Simulation summary

We ran DFT-r2SCAN on Mn2NiO4 [No. 74] and found that its density is 5.30 g cm⁻³, its decomposition energy ΔEd (compound minus competing phases) is 7 meV/atom and its cohesive energy per atom is 5.04 eV per atom. We ran DFT-r2SCAN on Li2SiAs2 [I-42d] and found that its density is 3.26 g cm⁻³ and its cohesive energy per atom is 3.25 eV per atom. Measurements on CoF2 (P42/mnm) find a density of 4.46 g/cm³ (298 K). When CoF2 [I-42d] is calculated with r2SCAN+U, the density is 2.39 g cm⁻³ and the decomposition energy ΔEd (compound minus competing phases) is 251 meV/atom. When VMnO4 [No. 65] is calculated with DFT-r2SCAN, the density is 4.94 g cm⁻³, the cohesive energy per atom is 5.54 eV per atom and the DOS at the Fermi level is 0.318 per eV per atom.